First-principles data

r2SCAN, for the best-conducting or the mean polarisation predicts that Co₂SiZn [Fm3̄m] (remark: above a zero of ε1 at 1.79 eV that is too damped to count) has an Epl of the lowest plasmon mode (best-conducting or average polarization) of 20.48 eV. r2SCAN, for the best-conducting or the mean polarisation gives SeTa₂ [P4/nmm] (remark: above a zero of ε1 at 0.87 eV that is too damped to count) an Epl of the lowest plasmon mode (best-conducting or average polarization) of 22.11 eV. r2SCAN, for the best-conducting or the mean polarisation predicts that CuSmSn [P6₃/mmc] (remark: above a zero of ε1 at 0.60 eV that is too damped to count) has an Epl of the lowest plasmon mode (best-conducting or average polarization) of 13.37 eV. r2SCAN, for the best-conducting or the mean polarisation gives InSbSn [Imm2] an Epl of the lowest plasmon mode (best-conducting or average polarization) of 13.56 eV. r2SCAN+rVV10, for the best-conducting or the mean polarisation gives Bi₂SnSr₂ [Immm] (remark: above a zero of ε1 at 0.76 eV that is too damped to count) an Epl of the lowest plasmon mode (best-conducting or average polarization) of 10.97 eV. r2SCAN, for the best-conducting or the mean polarisation predicts that Ge₄HfScZr₄ [P4/m] (remark: above a zero of ε1 at 0.86 eV that is too damped to count) has an Epl of the lowest plasmon mode (best-conducting or average polarization) of 17.41 eV. r2SCAN, for the best-conducting or the mean polarisation predicts that TiV2C [Cmmm] (remark: above a zero of ε1 at 1.28 eV that is too damped to count) has an Epl of the lowest plasmon mode (best-conducting or average polarization) of 10.39 eV. r2SCAN, for the best-conducting or the mean polarisation gives Co₂Fe₅ [R3̄m] (remark: above a zero of ε1 at 2.27 eV that is too damped to count) an Epl of the lowest plasmon mode (best-conducting or average polarization) of 7.06 eV. r2SCAN, for the best-conducting or the mean polarisation gives CMo₂Si₂Y₂ [C2/m] (remark: above a zero of ε1 at 0.36 eV that is too damped to count) an Epl of the lowest plasmon mode (best-conducting or average polarization) of 17.68 eV. r2SCAN+rVV10, for the best-conducting or the mean polarisation gives CuSnTi [P6₃mc] (remark: above a zero of ε1 at 0.66 eV that is too damped to count) an Epl of the lowest plasmon mode (best-conducting or average polarization) of 15.36 eV. r2SCAN, for the best-conducting or the mean polarisation gives Fe₃P (triiron phosphide) [Fm3̄m] (remark: above a zero of ε1 at 1.10 eV that is too damped to count) an Epl of the lowest plasmon mode (best-conducting or average polarization) of 21.60 eV. r2SCAN, for the best-conducting or the mean polarisation gives Ga₂TiZn [P4/mmm] (remark: above a zero of ε1 at 1.07 eV that is too damped to count) an Epl of the lowest plasmon mode (best-conducting or average polarization) of 15.28 eV. r2SCAN, for the best-conducting or the mean polarisation predicts that Sr4Pt [Cmce] (remark: above a zero of ε1 at 0.39 eV that is too damped to count) has an Epl of the lowest plasmon mode (best-conducting or average polarization) of 5.10 eV. r2SCAN, for the best-conducting or the mean polarisation predicts that La4HfN5 [I4] has an Epl of the lowest plasmon mode (best-conducting or average polarization) of 1.20 eV. r2SCAN, for the best-conducting or the mean polarisation predicts that InTh₃ [Pm3̄m] has an Epl of the lowest plasmon mode (best-conducting or average polarization) of 12.11 eV. r2SCAN, for the best-conducting or the mean polarisation gives CuV [P4/nmm] (remark: above a zero of ε1 at 0.78 eV that is too damped to count) an Epl of the lowest plasmon mode (best-conducting or average polarization) of 14.67 eV. PBEsol, for the best-conducting or the mean polarisation predicts that CuHfInPd [F4̄3m] (wavelength: 555, thickness: 200) (remark: above a zero of ε1 at 0.69 eV that is too damped to count) has an Epl of the lowest plasmon mode (best-conducting or average polarization) of 12.92 eV. PBEsol, for the best-conducting or the mean polarisation predicts that AlB2 [P6/mmm] (wavelength: 250, thickness: 10) has an Epl of the lowest plasmon mode (best-conducting or average polarization) of 2.91 eV and a photon energy at which the imaginary part of the interband dielectric function reaches 1 (highest-conductivity polarization or polarization average) of 3.50 eV. r2SCAN+rVV10, for the best-conducting or the mean polarisation gives BaPt₂Sb₂ [C2/m] (remark: above a zero of ε1 at 2.07 eV that is too damped to count) an Epl of the lowest plasmon mode (best-conducting or average polarization) of 12.34 eV. r2SCAN, for the best-conducting or the mean polarisation gives Se₄Y₃ [R3m] (remark: above a zero of ε1 at 1.09 eV that is too damped to count) an Epl of the lowest plasmon mode (best-conducting or average polarization) of 11.24 eV. r2SCAN, for the best-conducting or the mean polarisation gives HfN [P63/mmc] (remark: above a zero of ε1 at 0.40 eV that is too damped to count) an Epl of the lowest plasmon mode (best-conducting or average polarization) of 3.31 eV. r2SCAN, for the best-conducting or the mean polarisation gives CuDySn [P6₃mc] (remark: above a zero of ε1 at 0.45 eV that is too damped to count) an Epl of the lowest plasmon mode (best-conducting or average polarization) of 13.99 eV. PBEsol, for the best-conducting or the mean polarisation predicts that GaN₄Nb₃ [Pm3̄m] (wavelength: 800, thickness: 10) (remark: above a zero of ε1 at 3.16 eV that is too damped to count) has an Epl of the lowest plasmon mode (best-conducting or average polarization) of 14.65 eV. r2SCAN, for the best-conducting or the mean polarisation gives In₃Mg₂Pd₃ [P6₃/mcm] an Epl of the lowest plasmon mode (best-conducting or average polarization) of 11.91 eV.